Formula; Space group; Case; Theory; Remark; Result
Hf2CSe MAX phase; -; wavelength: 633, thickness: 10; r²SCAN+rVV10, for the best-conducting or the mean polarisation; above a zero of ε1 at 0.80 eV that is too damped to count; energy of the lowest-lying plasmon mode for the most conducting or the mean polarization 21.36 eV
Ba3Sn2; P4/mbm; temperature: 300; r2SCAN meta-GGA; -; "Γ_4ph/Γ_total of heat-carrying phonons at 300 K (r2SCAN, BTE) 10.7 %; phonon mean free path at 50% cumulative lattice thermal conductivity at 300 K (BTE, r2SCAN) 13.0 nm"
orthorhombic La3OsSi2; Pnma, orthorhombic; -; linear response in PBEsol; -; electron-phonon coupling constant λ 1.04
TiV15O24; P1; -; PBEsol+U; -; low-frequency dielectric constant 26.4